First-principles data

We ran r²SCAN+D4 on AlBi2Ga2InP2 in Amm2, No. 38 (remark: doubtful: it includes the strain energy of another functional's geometry) and found that its energy of mixing ΔE<sub>mix</sub> (reference states: InGa<sub>3</sub>P<sub>2</sub>Bi<sub>2</sub> and InAl<sub>3</sub>P<sub>2</sub>Bi<sub>2</sub>, both in space group Amm2) is 2.638 meV/atom.
When orthorhombic InAl<sub>2</sub>GaP<sub>2</sub>Bi<sub>2</sub> in #38 is calculated with WC (remark: doubtful: it includes the strain energy of another functional's geometry), the energy of mixing ΔE<sub>mix</sub> (reference states: InGa<sub>3</sub>P<sub>2</sub>Bi<sub>2</sub> and InAl<sub>3</sub>P<sub>2</sub>Bi<sub>2</sub>, both in space group Amm2) is 1.004 meV/atom.